Simulation summary

According to EAM (force field), Zr4FeNi (space group I422) (remark: doubtful: it relaxed to a cell whose proportions differ from the given one's by over 8%) has a B_0 of 125 GPa.